Calculated properties

| crystal | symmetry | system | theory | remark | highest zone-center phonon frequency [cm-1] |
|---|---|---|---|---|---|
| trigonal B2NP | P3m1 | - | GFN1-xTB (tight binding) | without LO-TO splitting | 938 |
| thortveitite-type Sc2Ge2O7 | - | biaxially strained by +1.5% in the (100) plane | MACE-MPA-0+D3(BJ) (machine-learned potential) | without LO-TO splitting | 932 |